DFT results

## Co<sub>3</sub>NiGeSi<sub>3</sub> (R3), -1% equibiaxial strain in (0001)
revTPSS results
density of states within about 0.2 eV of the Fermi level: 0.394 states/eV per atom

## BaPbZr2O6 (P4mm)
DFT-PBEsol results
electron effective mass: 0.51 m_e

## Mn<sub>2</sub>Pd (P-3m1)
SCAN results
remark: doubtful
density of states within about 0.2 eV of the Fermi level: 1.090 states/eV per atom
mean Fermi velocity: 3.269 10⁵ m/s

## Na<sub>2</sub>TaNbO<sub>6</sub> (Pm)
DFT-PBEsol results
density: 5.599 g/cm³
mean distance to the nearest neighbour: 2.045 Å
lattice constant a: 3.956 Å
lattice constant b: 7.861 Å
lattice constant c: 3.965 Å
β of the conventional cell: 90.29 °

## ZrWMo<sub>2</sub>N<sub>4</sub> (P2/m), under 3 GPa pressure
DFT (LDA) results
density of states within about 0.2 eV of the Fermi level: 0.450 states/eV per atom

## PbCl<sub>2</sub> (P4<sub>2</sub>/mnm), same cell size and shape as PbBr<sub>2</sub>
DFT-PBEsol results
shear modulus (Hill average): 8.44 GPa
Young's modulus (Hill average): 21.01 GPa
elastic constant C11: 17.52 GPa
elastic constant C12: 8.72 GPa
elastic constant C13: 10.67 GPa
experiment: unstrained PbCl2 (orthorhombic, Pnma): shear modulus = 10.24 GPa (298 K, Hill average of single-crystal constants, Brillouin scattering elastic constants)

## Si<sub>3</sub>GeO<sub>8</sub> (C2/m)
MS2 results
remark: doubtful: it includes the strain energy of another functional's geometry
formation energy: -2.55 eV/atom

## Ta<sub>4</sub>GeC<sub>3</sub> (P-43m), [001] axis strained uniaxially by +1.5%
DFT-r2SCAN results
volume: 16.2 Å³/atom